Simulation summary

[HSE06] Ba2CdH6 (I4/mmm): calculated widest gap in the density of states around EF = 2.214 eV, calculated highest occupied to lowest unoccupied eigenvalue gap = 2.214 eV
[PBEsol] MnAu₂Ga (Fm3̄m, No. 225): magnetic moment = 0.98 μB/atom
[optB88-vdW] Ca₅Ag₄Zn(110) slab (P4/mmm, No. 123), 10.3 Å thick layer: calculated band gap = 0.00 eV
[r²SCAN] Hf₄GaC₃ (P6₃/mmc, No. 194), nitrogen-for-carbon substitution (site 2 of 2), 1 out of 18: lattice parameter along the a axis = 3.292 Å, c-axis lattice parameter = 24.41 Å, doped-site bond distance d_avg, averaged over the 6 nearest neighbours = 2.305 Å, per-atom volume change ΔV/V0 = -0.455 %
[r²SCAN] Sc5RhAu4 (P4/mmm): near-Fermi-level density of states (DOS, window half-width ≈ 0.4 eV) = 0.672 states/eV per atom
[BEEF-vdW] V₃Mn₄Si (R3̄m, No. 166): near-Fermi-level density of states (DOS, window half-width ≈ 0.4 eV) = 0.598 states/eV per atom, spin polarization near the Fermi level = -40.31 %, highest spin magnetic moment among all atomic sites = 0.701 μB
[r²SCAN] ordered In₀.₅Al₁.₅BP₃ (P3m1, No. 156), neutral boron vacancy (site 1 of 2), supercell size: 36 atoms, reference: pure elements: E_form = 1.78 eV
[LDA] Ga2AlBAs4 (Cm), (010) surface, 3.8 Å film: VBM depth below vacuum = 5.46 eV
[PBEsol] Cs₂MgBrCl₃ (Immm, No. 71): calculated band gap = 4.44 eV
[PBEsol+D3(BJ)] LiCa₂NSe (P4/mmm, No. 123), germanium-for-nitrogen substitution, 1 out of 8 (remark: doubtful): net μ_spin per cell = 0.333 μB, highest spin magnetic moment among all atomic sites = 0.138 μB
[HSE12] SnSiS2Se2 (P-1): calculated band gap = 0.77 eV
[LDA] Pu₂Zn₃Pd (R3̄m, No. 166) (remark: not the ground state; doubtful: it includes the strain energy of another functional's geometry): ΔE_mix vs. Fd3̄m PuZn₂ and Fd3̄m PuPd₂ = -23.38 meV per atom
[HSE06] FrLuS₂(112̄0) slab (P6₃/mmc, No. 194), 9.9 Å thick layer: surface energy = 0.48 J/m2
[LDA] Ca₈Y (I4/mmm, No. 139) (remark: doubtful: it includes the strain energy of another functional's geometry): formation energy = 0.08 eV per atom
[r²SCAN] Ir₃InAl₂ (P4/mmm, No. 123) (remark: doubtful): near-Fermi-level density of states (DOS, window half-width ≈ 0.4 eV) = 0.239 states/eV per atom
[r2SCAN+D3(BJ)] La₄Ga₂Al (R3̄m, No. 166): formation energy = -0.43 eV per atom
[HSEsol+SOC] TiVMo2N4 (P3m1), (11-20) surface, 5.6 Å film (remark: doubtful: it includes the strain energy of another functional's geometry): surface energy = 2.71 J/m2
[HSE06] ZrW₂MoN₂ (P4mm, No. 99): near-Fermi-level density of states (DOS, window half-width ≈ 0.2 eV) = 0.468 states/eV per atom
[SevenNet-0 (machine-learned potential)] FeCo₄Ni₇ (P1̄, No. 2): average volume per atom = 11.0 Å^3/atom
[MACE-MPA-0 (machine-learned potential)] Zr₃Sn (Pm3̄m, No. 221), arsenic-for-tin substitution, 1 out of 8: substitutional energy = -0.11 eV
[r2SCAN+SOC] ordered BaSn₂.₇₅Ge₀.₂₅ (Imm2, No. 44): near-Fermi-level density of states (DOS, window half-width ≈ 0.4 eV) = 0.455 states/eV per atom
[PBEsol] Ti2NbSn (Fm-3m): near-Fermi-level density of states (DOS, window half-width ≈ 0.4 eV) = 0.766 states/eV per atom
[HSE06] Cs₃K₂AuAs₂, slab cut parallel to the (112̄0) plane, ~9 Å thick, indexed on the ordered crystal's axes, outermost Au replaced by Ag: calculated band gap = 0.62 eV
[LDA] ordered SnSi₂.₅Ge₁.₅C₂ (P1, No. 1), neutral silicon vacancy (site 2 of 5), supercell size: 28 atoms, reference: pure elements (remark: doubtful: it includes the strain energy of another functional's geometry): E_form = 0.46 eV
[TM] Ti₂Pd₃Ag (P4mm, No. 99): near-Fermi-level density of states (DOS, window half-width ≈ 0.4 eV) = 0.544 states/eV per atom
[HSE06] NaAgPbSe₂ (P2/c, No. 13): mean separation ⟨d⟩ between silver and its 2 closest neighbors = 2.452 Å
[HSE06] Cu₃AsTe₄ (I4̄2m, No. 121), neutral arsenic antisite on the tellurium site, 32 atoms/cell: near-Fermi-level density of states (DOS, window half-width ≈ 0.4 eV) = 0.243 states/eV per atom
[OFR2] Zn₂Mo₃O₈ (P6₃mc, No. 186), tungsten-for-molybdenum substitution, 1 out of 6 (remark: doubtful: it includes the strain energy of another functional's geometry): substitutional energy = 0.05 eV
[PBEsol] lithium potassium sulfate (P6₃, No. 173), neutral lithium vacancy, 42 atoms/cell: net μ_spin per cell = 1 μB, highest spin magnetic moment among all atomic sites = 0.066 μB
[r2SCAN+rVV10] Ni3CuAl2 (P4/mmm), (101) surface, 8.2 Å film (remark: doubtful: it includes the strain energy of another functional's geometry): surface energy = 2.64 J/m2
[Stillinger-Weber (force field)] Zn5S2SeTe2 (Cm): G_VRH = 34.19 GPa, Hill-averaged Young's modulus = 90.27 GPa, Hill-averaged Poisson ratio = 0.320, aggregate compressional wave velocity VP = 5.063 km/s, transverse elastic wave velocity in the polycrystal = 2.604 km/s, Debye temperature derived from elastic moduli = 301.5 K
[r²SCAN] ordered Sn₀.₂₅Ge₀.₅Si₀.₂₅O₂ (Cmmm, No. 65), neutral germanium vacancy, 24 atoms/cell: average outward relaxation of the first-neighbor shell around the defect = 0.112 Å, maximum displacement of a host atom from its unrelaxed position = 0.165 Å